Crystal & Space group & System & Functional & Remark & Isotropic ⁴⁷Ti hyperfine coupling a [MHz] \\
\hline
rutile titanium dioxide & #136 & V$_{O}$ defect, charge +1, spin 1/2, about Cs symmetry, nucleus: Ti with 5 O at 1.75 to 1.98 Å, 2.84 Å from the atom with the most spin & DD-PBE0 on HSE06 geometries & hardly checked against measurements for such a metal; the defect's images may have set the spin's place; much of the isotropic part may be the PAW potential's error; its structure isn't quite that of the measured centre; the orbital term is left out, and may be large & -1.41 \\